DFT results

Crystal & Space group & System & Functional & Remark & Result \\
\hline
ordered W$_{0.5}$Mo$_{0.5}$Al$_5$ & P312, no. 149 & shear strain of +1.12% between the [11$\bar{2}$0] and [1$\bar{1}$00] directions & PET-OMAD-S (machine-learned potential) & - & strain energy per atom 0.497 meV atom⁻¹; shear stress component 0.967 GPa \\
SnSi4C5 & P3m1 & +1.5% biaxial strain in the (11-20) plane & GFN1-xTB (tight binding) & - & strain energy per atom 7.028 meV atom⁻¹; mean in-plane stress (negative in compression) 6.324 GPa \\
barium titanium oxide (BaTiO$_3$) & Amm2, no. 38 & ε$_{biax}$ = -3% in the (001) plane, all other strains zero & optB88-vdW & - & strain energy per atom 30.52 meV atom⁻¹; mean in-plane stress (negative in compression) -12.97 GPa \\
gamma-TaNO & - & ε$_{biax}$ = +1.6% in the (001) plane, all other strains zero & r²SCAN & - & strain energy per atom 11.47 meV atom⁻¹; mean in-plane stress (negative in compression) 8.585 GPa \\
WRe$_7$ intermetallic & Pmmm, no. 47 & +3% [100] uniaxial strain, lateral dimensions fixed & SevenNet-0 (machine-learned potential) & - & strain energy per atom 16.08 meV atom⁻¹; stress along the uniaxial loading direction (positive for tension) 10.81 GPa \\
barium strontium zirconium oxide (BaSrZr$_2$O$_6$) & Pmm2, no. 25 & -0.5% uniaxial deformation along [010] & GGA-PBEsol & - & strain energy per atom 0.361 meV atom⁻¹; stress along the uniaxial loading direction (positive for tension) -1.376 GPa \\
W2CoNi & Pmmm & +2.25% biaxial strain in the (001) plane, other dimensions held & SevenNet-0 (machine-learned potential) & - & strain energy per atom 22.77 meV atom⁻¹; mean in-plane stress (negative in compression) 11.63 GPa \\
Heusler MnNi$_2$Ge & - & +1.5% uniaxial deformation along [001] & PET-OMat-S (machine-learned potential) & - & strain energy per atom -0.095 meV atom⁻¹; stress along the uniaxial loading direction (positive for tension) -0.181 GPa \\
ordered Sn$_{0.2}$Si$_{0.3}$Ge$_{0.5}$ & R3m, no. 160 & shear strain of +2.25% between the [010] and [001] directions & GFN1-xTB (tight binding) & - & strain energy per atom 1.079 meV atom⁻¹; shear stress component 0.616 GPa \\
6H-ZnS & - & -4.5% uniaxial deformation along [0001] & LDA & - & strain energy per atom 16.09 meV atom⁻¹; stress along the uniaxial loading direction (positive for tension) -6.005 GPa \\
ordered Mg$_{0.25}$Zn$_{0.75}$O & I$\bar{4}$2m, no. 121 & (001)-plane biaxial strain: +0.75% & PET-OMAD-S (machine-learned potential) & - & strain energy per atom 0.436 meV atom⁻¹; mean in-plane stress (negative in compression) 0.767 GPa \\
thiospinel ZnCo$_2$S$_4$ & - & +3% [001] uniaxial strain, lateral dimensions fixed & GGA-PBEsol & - & strain energy per atom 7.246 meV atom⁻¹; stress along the uniaxial loading direction (positive for tension) 5.263 GPa \\
Sr2ZnN2 & I4/mmm & +1% biaxial strain in the (001) plane & GGA-PBEsol & - & strain energy per atom 1.351 meV atom⁻¹; mean in-plane stress (negative in compression) 1.363 GPa \\
yttrium scandium oxide (YScO$_3$) & P2/m, no. 10 & (001)-plane biaxial strain: -1% & PET-OMAD-S+D3(BJ) (machine-learned potential) & - & strain energy per atom 1.063 meV atom⁻¹; mean in-plane stress (negative in compression) -1.437 GPa \\
As4S3Se3 & Cm & -2.25% biaxial strain in the (100) plane, other dimensions held & MACE-MPA-0+D3(BJ) (machine-learned potential) & - & strain energy per atom 5.904 meV atom⁻¹; mean in-plane stress (negative in compression) -1.900 GPa \\
scandium tantalum carbide (ScTaC$_2$) & P6$_3$/mmc, no. 194 & (11$\bar{2}$0)-plane biaxial strain: +1% & PET-OMat-S (machine-learned potential) & - & strain energy per atom 3.243 meV atom⁻¹; mean in-plane stress (negative in compression) 4.330 GPa \\
ordered NiGe$_{0.5}$Si$_{0.5}$ & Pmn2$_1$, no. 31 & -0.75% uniaxial deformation along [001] & PET-MAD-S 1.6 (machine-learned potential) & - & strain energy per atom 0.236 meV atom⁻¹; stress along the uniaxial loading direction (positive for tension) -0.818 GPa \\
WMoS$_2$Te$_2$ & P3m1, no. 156 & ε$_{biax}$ = +4.5% in the (0001) plane, all other strains zero & PBE+D3(BJ) & - & strain energy per atom 52.28 meV atom⁻¹; mean in-plane stress (negative in compression) 8.335 GPa \\
TiNb3C2N2 & P3m1 & +1% biaxial strain in the (0001) plane & PET-OMat-S (machine-learned potential) & - & strain energy per atom 3.832 meV atom⁻¹; mean in-plane stress (negative in compression) 5.466 GPa \\
tetragonal KNbO$_3$ & - & +2.4% [100] uniaxial strain, lateral dimensions fixed & GGA-PBE & - & strain energy per atom 7.516 meV atom⁻¹; stress along the uniaxial loading direction (positive for tension) 7.201 GPa \\
lead zirconium titanium oxide (Pb$_2$ZrTiO$_6$) & P4mm, no. 99 & (001)-plane biaxial strain: -3% & revPBE & doubtful: it includes the strain energy of another functional's geometry & strain energy per atom 3.924 meV atom⁻¹ \\
NbSn$_2$S$_3$Se$_3$ & P3m1, no. 156 & (0001)-plane biaxial strain: -3% & r2SCAN+rVV10 & doubtful: it includes the strain energy of another functional's geometry & strain energy per atom 31.25 meV atom⁻¹ \\
PdAuSn8 & C222 & +2% biaxial strain in the (001) plane & GGA-PBE & doubtful & strain energy per atom 4.825 meV atom⁻¹ \\
magnesium hafnium titanium oxide (MgHfTiO$_5$) & Amm2, no. 38 & (100)-plane biaxial strain: -3% & GGA-PBEsol & - & strain energy per atom 25.90 meV atom⁻¹; mean in-plane stress (negative in compression) -11.66 GPa \\
GaPb$_3$ intermetallic & P6$_3$/mmc, no. 194 & ε$_{biax}$ = +3% in the (0001) plane, all other strains zero & GGA-PBE & doubtful & strain energy per atom 13.39 meV atom⁻¹ \\
PdRuCo8 & P2/m & -3% biaxial strain in the (010) plane & MACE-MPA-0 (machine-learned potential) & - & strain energy per atom 26.63 meV atom⁻¹; mean in-plane stress (negative in compression) -12.51 GPa \\
nickel cadmium telluride (Ni$_3$Cd$_3$Te$_4$) & Pm, no. 6 & (010)-plane biaxial strain: -1.6% & PET-OMat-S (machine-learned potential) & - & strain energy per atom 2.402 meV atom⁻¹; mean in-plane stress (negative in compression) -1.021 GPa \\
antifluorite Li$_2$Te & Fm$\bar{3}$m, no. 225 & +0.75% uniaxial deformation along [001] & PBEsol+D3(BJ) & - & strain energy per atom 0.146 meV atom⁻¹; stress along the uniaxial loading direction (positive for tension) 0.302 GPa \\
In$_2$Ga$_2$SSe$_3$ & - & ultrathin sheet, biaxial in-plane strain ε = +1.2% & r²SCAN & - & strain energy per atom 2.342 meV atom⁻¹; mean in-plane 2D stress (positive = tensile) 1.013 N/m \\
zinc nickel oxide (Zn$_2$NiO$_3$) & P$\bar{3}$m1, no. 164 & (0001)-plane biaxial strain: -1% & PET-OMat-S (machine-learned potential) & - & strain energy per atom 1.932 meV atom⁻¹; mean in-plane stress (negative in compression) -3.140 GPa \\
hafnium tungsten oxide (HfWO$_5$) & Cm, no. 8 & (100)-plane biaxial strain: +0.5% & GGA-PBEsol & - & strain energy per atom 0.514 meV atom⁻¹; mean in-plane stress (negative in compression) 1.391 GPa \\
ordered Sb$_2$S$_{1.5}$Te$_{1.5}$ & C2/m, no. 12 & +1.2% uniaxial deformation along [001] & LDA & - & strain energy per atom 0.725 meV atom⁻¹; stress along the uniaxial loading direction (positive for tension) 0.682 GPa \\